First-principles data

We ran GGA-PBE on TiSiC2 (P3m1) (at 3 GPa) and found that its electron effective mass is 0.93 mₑ. We ran r²SCAN on SnGe5N8 (Pm) and found that its electron effective mass is 0.23 mₑ. When SnSiO4 (P2) (on the lattice of TiSiO4) is calculated with GGA-PBE, the electron effective mass is 0.50 mₑ. We ran LDA on SnC3Si (R3m) (at 8 GPa) and found that its electron effective mass is 0.24 mₑ. When Ga8TeSe7 (P3m1) is calculated with r2SCAN+rVV10, the electron effective mass is 0.13 mₑ. We ran GGA-PBE on ScInO3 (R3c) (on the lattice of ScBiO3) and found that its electron effective mass is 0.37 mₑ. We ran GGA-PBE on BaPbZr2O6 (Cmmm) and found that its electron effective mass is 0.61 mₑ. When NaCl-type barium monosulfide (+1.5% biaxial strain in the (001) plane) is calculated with r²SCAN (remark: doubtful), the electron effective mass is 0.44 mₑ. When a sheet of CdSeMoO6 (-3% biaxial strain in its plane) is calculated with GGA-PBEsol, the electron effective mass is 1.43 mₑ. When defect chalcopyrite CdIn2Te4 (I-4) (+1.6% uniaxial strain along [001], other dimensions held) is calculated with LDA, the electron effective mass is 0.08 mₑ. In the lab, unstrained CdIn2Te4 (I-4) shows an electron mass of 0.15 m_e (approximate, nearly independent of composition across the CdIn2Se4-CdIn2Te4 alloys, thermoelectric power). We ran GGA-PBEsol on YScTa2O8 (P2) (+1.5% biaxial strain in the (001) plane) (remark: doubtful) and found that its electron effective mass is 1.97 mₑ. When BaCaTi2O6 (P4/mmm) is calculated with rev-vdW-DF2, the electron effective mass is 0.55 mₑ. When indium(II) sulfide (InS) (C2/m) is calculated with WC, the electron effective mass is 0.26 mₑ. Experimentally, InS (orthorhombic, Pnnm) has an electron mass of 0.4 m_e. When Cu2AlGaO4 (P-3m1) is calculated with WC, the electron effective mass is 0.52 mₑ. We ran GGA-PBE on InAlP2 (F-43m) and found that its electron effective mass is 0.29 mₑ. When mullite-type Bi2Al4O9 (-2.25% biaxial strain in the (001) plane) is calculated with LAK, the electron effective mass is 0.58 mₑ.